Au3CuIn2Sn6 in P-3m1, No. 164, (10-10) surface plane, film thickness 3.8 Å / r2SCAN meta-GGA / mean NN distance 2.756 angstrom / height difference between the highest and lowest nuclei in the film 2.547 angstrom / minimum interatomic distance 2.694 angstrom